DFT results

amorphous InGaZnO$_{4}$ cooled from the melt at 3 K/ps, Zn atom (bonded to 4 O; to 5 O without the defect; 3.92 Å from the defect) at interstitial H (charge -1; as a hydroxyl; nearest metals Ga at 2.3 Å, Zn at 2.5 Å, Zn at 2.6 Å, In at 3.0 Å and Zn at 3.1 Å)
functional: HSE06 on r2SCAN geometries
remark: such values missed their lab check; a learned potential made the glass; it may ionize in a larger cell; metals trap two of the electrons, and in HSE06 such forms are almost never as stable as charge +1
⁶⁷Zn quadrupole coupling constant (C_Q): -27.1 MHz